## CoH(PF3)4(a) → Co(PF3)4(a) + H(a) on CoAl(110)-Al/Co
rev-vdW-DF2 results
Co-H bond length in the transition state (breaking bond): 2.00 Å
magnitude of the TS imaginary frequency with the slab atoms held fixed: 316 cm⁻¹
net Bader charge on the adsorbate in the activated complex: -0.55 e
zero-point energy contribution to the forward activation barrier: -0.16 eV

## CoH(PF3)2* → Co(PF3)2* + H* on the Si-terminated CoSi2(111) surface
rev-vdW-DF2 results
Co-H bond length in the transition state (breaking bond): 2.35 Å
magnitude of the TS imaginary frequency with the slab atoms held fixed: 356 cm⁻¹
net Bader charge on the adsorbate in the activated complex: -0.34 e
zero-point energy contribution to the forward activation barrier: -0.02 eV